Si(110):H with a single H on every topmost Si atom, O atom (bonded to 2 Si of the surface) of reacted N2O (split into N2 (with no bond to the surface) and O (on Si)), coverage 0.80 per nm²
functional: r²SCAN+rVV10
remark: other products may be lower
adsorbate–substrate bond distance d(O–Si): 1.64 angstrom
z coordinate relative to the highest non-hydrogen atom of the slab without adsorbate: 0.8 angstrom

OH-terminated amorphous SiO2 (4.1 OH nm⁻²), surface O atom (bonded to Si, and to Ti of the adsorbate; 0.5 Å below the adsorbate-free surface's top heavy atom; one of 2 alike) beside the adsorbed product of the step O-H* + O-TiBr3* → (O)2TiBr2* + HBr (earlier: TiBr4 binds at O-H and loses Br as HBr), coverage 0.69 per nm²
functional: r²SCAN+rVV10
remark: one small patch, and a learned potential made the glass; the surface is metastable, as it has a lower form; the product may have lower forms
length of the O–Si bond: 1.63 angstrom
O–Ti bond length to the adsorbate: 1.77 angstrom

4H-SiC (space group P63mc), O on C's site next to O on C's site, 4H polytype, charge -1, C1 symmetry
functional: RPBE at r²SCAN's lattice
shortest O–Si bond length at the defect: 1.687 angstrom
⟨d(O–Si)⟩ (2 neighbors, defect O with the larger minimum O–Si distance): 1.783 angstrom